Computed values

pair of neutral Be and La atoms in vacuum, most stable electronic state found within the spin-unrestricted approach; scalar-relativistic r²SCAN; twice the total spin projection (2S_z) at 1 Å: 1; twice the total spin projection (2S_z) at 1.1 Å: 1; twice the total spin projection (2S_z) at 1.2 Å: 1; twice the total spin projection (2S_z) at 1.3 Å: 1; twice the total spin projection (2S_z) at 1.4 Å: 1; twice the total spin projection (2S_z) at 1.5 Å: 1
pair of neutral O and Fe atoms in vacuum, most stable electronic state found within the spin-unrestricted approach; scalar-relativistic MP2 (remark: unlike r2SCAN's); twice the total spin projection (2S_z) at 0.45 Å: 0.00; twice the total spin projection (2S_z) at 0.8 Å: 0.00; twice the total spin projection (2S_z) at 1.1 Å: 0.00; twice the total spin projection (2S_z) at 1.2 Å: 0.00; twice the total spin projection (2S_z) at 1.3 Å: 0.00
an isolated pair of neutral B and Ar atoms, lowest electronic state found, spin-unrestricted; scalar-relativistic CCSD(T) (remark: unlike r2SCAN's); twice the total spin projection (2S_z) at 0.7 Å: 1
pair of neutral Cl and Cd atoms in vacuum, most stable electronic state found within the spin-unrestricted approach; scalar-relativistic r²SCAN; twice the total spin projection (2S_z) at 0.7 Å: 1; twice the total spin projection (2S_z) at 0.8 Å: 1; twice the total spin projection (2S_z) at 0.9 Å: 1; twice the total spin projection (2S_z) at 1 Å: 1; twice the total spin projection (2S_z) at 1.1 Å: 1; twice the total spin projection (2S_z) at 1.2 Å: 1
an isolated pair of neutral Na and Y atoms, lowest electronic state found, spin-unrestricted; scalar-relativistic Hartree-Fock (remark: unlike r2SCAN's); twice the total spin projection (2S_z) at 0.7 Å: 4; twice the total spin projection (2S_z) at 0.8 Å: 4; twice the total spin projection (2S_z) at 0.9 Å: 4; twice the total spin projection (2S_z) at 1 Å: 2; twice the total spin projection (2S_z) at 1.1 Å: 2; twice the total spin projection (2S_z) at 1.2 Å: 2
pair of neutral S and Cl atoms in vacuum, most stable electronic state found within the spin-unrestricted approach; scalar-relativistic r²SCAN; twice the total spin projection (2S_z) at 0.15 Å: 1; twice the total spin projection (2S_z) at 0.2 Å: 1; twice the total spin projection (2S_z) at 0.25 Å: 1; twice the total spin projection (2S_z) at 0.3 Å: 1; twice the total spin projection (2S_z) at 0.35 Å: 1; twice the total spin projection (2S_z) at 0.4 Å: 1
an isolated pair of neutral Ga and Re atoms, lowest electronic state found, spin-unrestricted; scalar-relativistic LDA (remark: unlike r2SCAN's); twice the total spin projection (2S_z) at 1.2 Å: 0.00; twice the total spin projection (2S_z) at 1.4 Å: 2
isolated neutral Hf–Hf diatomic system, most stable electronic state found within the spin-unrestricted approach; scalar-relativistic r²SCAN; twice the total spin projection (2S_z) at 1.1 Å: 2; twice the total spin projection (2S_z) at 1.2 Å: 2; twice the total spin projection (2S_z) at 1.3 Å: 2; twice the total spin projection (2S_z) at 1.8 Å: 2; twice the total spin projection (2S_z) at 2 Å: 2; twice the total spin projection (2S_z) at 2.2 Å: 2
pair of neutral Tc and I atoms in vacuum, most stable electronic state found within the spin-unrestricted approach; scalar-relativistic LDA (remark: unlike r2SCAN's); twice the total spin projection (2S_z) at 1 Å: 0.00; twice the total spin projection (2S_z) at 1.5 Å: 0.00; twice the total spin projection (2S_z) at 2.4 Å: 4
pair of neutral V and Zr atoms in vacuum, most stable electronic state found within the spin-unrestricted approach; scalar-relativistic r²SCAN; twice the total spin projection (2S_z) at 0.25 Å: 1; twice the total spin projection (2S_z) at 0.3 Å: 3; twice the total spin projection (2S_z) at 0.35 Å: 5; twice the total spin projection (2S_z) at 0.4 Å: 5; twice the total spin projection (2S_z) at 0.45 Å: 1; twice the total spin projection (2S_z) at 0.5 Å: 1
pair of neutral Mo and Te atoms in vacuum, most stable electronic state found within the spin-unrestricted approach; scalar-relativistic LDA (remark: unlike r2SCAN's); twice the total spin projection (2S_z) at 1.1 Å: 0.00; twice the total spin projection (2S_z) at 1.5 Å: 2; twice the total spin projection (2S_z) at 1.6 Å: 2; twice the total spin projection (2S_z) at 1.8 Å: 2; twice the total spin projection (2S_z) at 2 Å: 2
pair of neutral Na and As atoms in vacuum, most stable electronic state found within the spin-unrestricted approach; scalar-relativistic r²SCAN; twice the total spin projection (2S_z) at 0.2 Å: 2; twice the total spin projection (2S_z) at 0.25 Å: 0.00; twice the total spin projection (2S_z) at 0.3 Å: 0.00; twice the total spin projection (2S_z) at 0.35 Å: 0.00; twice the total spin projection (2S_z) at 0.4 Å: 0.00; twice the total spin projection (2S_z) at 0.45 Å: 0.00